compound & symmetry & system & method & result \\
\hline
ZnC & P$\bar{3}$m1, #164 & B$_{\mathrm{C}}$, substituted fraction x = 1/18 & r2SCAN+D3(BJ) & lattice constant a 2.492 Å; lattice constant c 9.263 Å; mean distance from the doped site to its 3 nearest neighbours 1.492 Å; change in volume per atom -2.702 % \\
ordered Ga$_{0.5}$Al$_{0.5}$P & P2$_1$/m, #11 & - & r²SCAN & lattice constant a 6.671 Å; lattice constant b 3.853 Å; lattice constant c 6.823 Å \\
BaAu$_2$O$_2$ & I4$_1$/amd, #141 & - & r²SCAN & lattice constant a 6.006 Å; lattice constant c 10.61 Å \\
PdAuO$_2$ & P6$_3$/mmc, #194 & In$_{\mathrm{Au}}$, substituted fraction x = 1/8 & r²SCAN & lattice constant a 3.238 Å; lattice constant c 12.07 Å; mean distance from the doped site to its 2 nearest neighbours 2.101 Å; change in volume per atom 1.111 % \\
diplatinum silicide & P31m, #157 & - & GGA-PBEsol & lattice constant a 6.479 Å; lattice constant c 3.558 Å \\
L12 VPd$_3$ & - & Sr$_{\mathrm{V}}$, substituted fraction x = 1/8 & GGA-PBEsol & lattice constant a 3.874 Å; mean distance from the doped site to its 12 nearest neighbours 2.868 Å; change in volume per atom 2.890 % \\
ordered GaP$_{0.125}$As$_{0.875}$ & Cm, #8 & - & r²SCAN & lattice constant a 26.12 Å; lattice constant b 3.989 Å; lattice constant c 6.910 Å \\
HfTaW$_2$Si$_2$ & Fmm2, #42 & Ti$_{\mathrm{W}}$, Ti doping level: 12.5% & r²SCAN & lattice constant a 5.053 Å; lattice constant b 8.743 Å; lattice constant c 8.521 Å; mean distance from the doped site to its 15 nearest neighbours 3.001 Å; change in volume per atom 0.475 % \\